DFT (r2SCAN) gives Nd3GaO6 (Cmc21) a density of 6.65 g/cm³ and an energy above competing phases of -21 meV/atom.
r2SCAN+rVV10 predicts that Nb$_{3}$SeI$_{7}$ (#156) has a density of 6.03 g/cm³, an energy above competing phases of -32 meV/atom and a cohesive energy of 3.76 eV/atom.
DFT (PBE) gives Cu4TiS4 (I-42m) a density of 4.52 g/cm³, an energy above competing phases of -56 meV/atom and a cohesive energy of 4.13 eV/atom.
DFT (r2SCAN) gives NpIr$_{2}$Si$_{2}$ (neptunium iridium silicide) (#129) a density of 13.32 g/cm³, an energy above competing phases of -115 meV/atom, a cohesive energy of 6.62 eV/atom and a states at Fermi level of 0.49 per eV per atom.
DFT (PBE) predicts that LiIrGa2 (Fm-3m) has a density of 9.94 g/cm³, an energy above competing phases of -68 meV/atom, a cohesive energy of 4.03 eV/atom and a states at Fermi level of 0.41 per eV per atom.
DFT (r2SCAN) gives MnNbO$_{4}$ (manganese niobium oxide) (#119) a density of 4.79 g/cm³, an energy above competing phases of 77 meV/atom, a cohesive energy of 6.00 eV/atom and a states at Fermi level of 0.16 per eV per atom. When MnNbO4 (rutile, P42/mnm) is measured, the density is 5.02 g/cm³ (293 K, pycnometry).
r2SCAN+U gives Sr$_{3}$CrO$_{5}$ (strontium chromium oxide) (#59) a density of 5.24 g/cm³, an energy above competing phases of 15 meV/atom and a states at Fermi level of 0.15 per eV per atom.
r2SCAN+rVV10 gives NaPbSbTe$_{3}$ (#9) a density of 6.29 g/cm³, an energy above competing phases of 10 meV/atom and a cohesive energy of 2.93 eV/atom.